DFT results

| Formula | Symmetry | Functional | Compression modulus [GPa] |
|---|---|---|---|
| LaAuPdIn | R3m | PET-OMat-S (machine-learned potential) | 71 |
| tetragonal NbRhCo2 | #123 | DFT-HSE06 | 271 |